compound	system	method	remark	result
ZrCl4 adsorbed on hydroxylated α-Al2O3(1-102), with 4.1 terminal OH and 4.1 bridging OH per nm²	coverage 0.82 per nm², intact	r2SCAN+rVV10	a bond of the surface opens	net Bader charge on the adsorbate -0.29 e; vacuum level shift on adsorption 1.15 eV
Al(C2H5)3 adsorbed on Al-terminated Al3Ta(110) precovered with 15.1 F per nm²	1.4 nm² cell	rev-vdW-DF2	the surface itself rearranges; the layer has a lower arrangement that the search missed; the search may have missed a lower arrangement of the layer; may include a further rebuilding of the surface	net Bader charge on the adsorbate 0.29 e; work function change on adsorption -0.06 eV; highest harmonic wavenumber of the adsorbate 2988 cm-1
Pt(MeCp)Me3 adsorbed on bare hexagonal La2O3(0001)	associative (non-dissociative) adsorption at 0.83 nm⁻²	r2SCAN+rVV10	-	net Bader charge on the adsorbate 0.00 e; vacuum level shift on adsorption -0.19 eV
NH2 adsorbed on Ru(10-15) precovered with 1.2 chd per nm²	1.69 nm² cell, chd: 1,3-cyclohexadiene	rev-vdW-DF2	-	net Bader charge on the adsorbate -0.35 e; work function change on adsorption -0.18 eV; highest harmonic wavenumber of the adsorbate 3435 cm-1
AlH(acac) adsorbed on Al/Cu-terminated η2-CuAl(001) (axes b < c < a)	acac: acetylacetonate	rev-vdW-DF2	-	net Bader charge on the adsorbate -1.07 e; work function change on adsorption (one adsorbate per 1.23 nm²) -0.09 eV; highest harmonic wavenumber of the adsorbate 3064 cm-1
OOH on EtCp-precovered Mo(110) (2.3 EtCp/nm²)	simulation cell of 1.75 nm² in the surface plane	rev-vdW-DF2	includes a transfer of charge that depends on the cell, and is probably overstated; an adsorbed state may be short-lived; only a state on top of the layer, and a chemisorbed one may have been missed	net Bader charge on the adsorbate -0.48 e; work function change on adsorption 0.42 eV; highest harmonic wavenumber of the adsorbate 3578 cm-1
COOH(ads) on Rh(111) precovered with cyclopentadienyl (Cp) groups at 1.9 per nm²	simulation cell of 1.57 nm² in the surface plane	rev-vdW-DF2	-	net Bader charge on the adsorbate -0.34 e; work function change on adsorption 0.22 eV; highest harmonic wavenumber of the adsorbate 3502 cm-1
SF6 on hydroxylated w-ZnO(0001) with 5.6 bridge-bonded OH per nm²	associative (non-dissociative) adsorption at 0.92 nm⁻²	r2SCAN+rVV10	the slab has an unscreened polarization field	net Bader charge on the adsorbate -0.05 e; vacuum level shift on adsorption 0.02 eV
I adatom on Si-terminated RhSi(011) (MnP type, b < a < c setting) with 8.8 Cl nm⁻² preadsorbed	simulation cell of 1.58 nm² in the surface plane	rev-vdW-DF2	-	net Bader charge on the adsorbate 0.03 e; work function change on adsorption -0.12 eV; highest harmonic wavenumber of the adsorbate 137 cm-1
InMe3 adsorbed on hydroxylated monoclinic ZrO2(001), with 7.5 bridging OH per nm²	associative (non-dissociative) adsorption at 0.93 nm⁻²	r2SCAN+rVV10	-	net Bader charge on the adsorbate -0.03 e; vacuum level shift on adsorption 0.20 eV
Al(CH3)3 adsorbed on Al-terminated Al3Ti(110) precovered with 17.1 Al per nm²	1.4 nm² cell	rev-vdW-DF2	-	net Bader charge on the adsorbate -0.23 e; work function change on adsorption -0.11 eV; highest harmonic wavenumber of the adsorbate 3016 cm-1
HNMe2 adsorbed on fluorinated anatase TiO2(001), with 4.7 terminal F per nm²	coverage 0.78 per nm², intact	r2SCAN+rVV10	the real surface's reconstruction is left out	net Bader charge on the adsorbate 0.19 e; vacuum level shift on adsorption -1.02 eV
AlH(CH3)* on Al-terminated RuAl(100) precovered by CO* at 11.2 nm⁻²	simulation cell of 1.07 nm² in the surface plane	rev-vdW-DF2	the layer rearranges into a higher form than its reference, and a lower one may exist; an adsorbed state may be short-lived	net Bader charge on the adsorbate 0.95 e; work function change on adsorption -0.08 eV; highest harmonic wavenumber of the adsorbate 3080 cm-1
CH4 adsorbed on Al/Co-terminated CoAl(110) precovered with 7.7 CH3 per nm²	0.91 nm² cell	rev-vdW-DF2	-	net Bader charge on the adsorbate -0.01 e; work function change on adsorption -0.06 eV; highest harmonic wavenumber of the adsorbate 3059 cm-1
atomic Cl adsorbed on Si-terminated C54-TiSi2(111) precovered with 15.4 F per nm²	1.36 nm² cell	rev-vdW-DF2	the surface itself rearranges; the layer rearranges into a lower form than its reference; the layer has a lower arrangement that the search missed; may include a further rebuilding of the surface	net Bader charge on the adsorbate -0.69 e; work function change on adsorption 0.05 eV; highest harmonic wavenumber of the adsorbate 330 cm-1
ScCp2Cl adsorbed on Al/Sc-terminated Al3Sc(111) precovered with 2.5 (Cp) per nm²	simulation cell of 2.03 nm² in the surface plane	rev-vdW-DF2	an adsorbed state may be short-lived	net Bader charge on the adsorbate -0.09 e; work function change on adsorption -0.54 eV; highest harmonic wavenumber of the adsorbate 3155 cm-1
adsorbed Cl atom on the Si-terminated NbSi2(10-12) surface precovered with 16.9 Nb atoms/nm²	simulation cell of 1.53 nm² in the surface plane	rev-vdW-DF2	the surface itself rearranges; the layer rearranges into a lower form than its reference; an adsorbed state may be short-lived; the layer is metastable	net Bader charge on the adsorbate -0.69 e; work function change on adsorption 0.16 eV; highest harmonic wavenumber of the adsorbate 243 cm-1
RuO4 adsorbed on bare GaAs(110)	coverage 0.74 per nm², intact	r2SCAN+rVV10	partly dissociated, with a bond stretched by over 18%; a bond of the surface opens	net Bader charge on the adsorbate -1.94 e; vacuum level shift on adsorption 0.24 eV
CH3O on CO-precovered Ir(211) (9.1 CO/nm²)	simulation cell of 1.09 nm² in the surface plane	rev-vdW-DF2	-	net Bader charge on the adsorbate -0.33 e; work function change on adsorption -0.39 eV; highest harmonic wavenumber of the adsorbate 3083 cm-1
atomic H adsorbed on Si-terminated CoSi2(111) precovered with 6.1 H per nm²	simulation cell of 1.49 nm² in the surface plane	rev-vdW-DF2	-	net Bader charge on the adsorbate -0.63 e; work function change on adsorption 0.07 eV; highest harmonic wavenumber of the adsorbate 2013 cm-1
SiH3SiH2SiH2 adsorbed at 9.6 CO nm⁻² precoverage on the Si-terminated tetragonal WSi2(112) surface	simulation cell of 1.24 nm² in the surface plane	rev-vdW-DF2	the surface itself rearranges; the layer rearranges into a lower form than its reference; the layer has a lower arrangement that the search missed; the search may have missed a lower arrangement of the layer; may include a further rebuilding of the surface; the layer is metastable	net Bader charge on the adsorbate 0.30 e; work function change on adsorption -0.25 eV; highest harmonic wavenumber of the adsorbate 2193 cm-1
Al(dmap)I adsorbed on Al-terminated Ni2Al3(10-11)	dmap: 1-dimethylamino-2-propoxide	rev-vdW-DF2	-	net Bader charge on the adsorbate -0.77 e; work function change on adsorption (one adsorbate per 1.21 nm²) -1.35 eV; highest harmonic wavenumber of the adsorbate 3046 cm-1
trifluoroacetylacetone (enol) adsorbed on Si(111), with one H on each top Si atom	coverage 0.87 per nm², intact	r2SCAN+rVV10	at best metastable, as a reacted form is lower in r2SCAN+rVV10	net Bader charge on the adsorbate -0.02 e; vacuum level shift on adsorption -0.23 eV
SiHI2 adsorbed on the Co/Si-terminated (100) surface of CoSi precovered with Co at 20.5 nm⁻²	simulation cell of 1.17 nm² in the surface plane	rev-vdW-DF2	an adsorbed state may be short-lived	net Bader charge on the adsorbate -0.03 e; work function change on adsorption 0.03 eV; highest harmonic wavenumber of the adsorbate 1642 cm-1